Computed values

With HSE06, we obtain for rock salt InN (remark: doubtful: it includes the strain energy of another functional's geometry) an energy relative to the R3m phase of 196.7 meV atom⁻¹.

Calculations on metacinnabar (HgS) with AM05 yield an energy relative to the R3m phase of -0.57 meV atom⁻¹.